Calculated properties

Sn$_{2}$SeS (P2$_{1}$/m) by r2SCAN+rVV10 (remark: without LO-TO splitting) → ω$_{max}$(Γ) 268 cm^-1
NiGaCrO$_{4}$ (P4$_{1}$22) by r2SCAN+U (remark: without LO-TO splitting) → ω$_{max}$(Γ) 729 cm^-1